r²SCAN predicts that Ni2SbTe (Pbcm) has a volume per atom of 17.7 A^3/atom.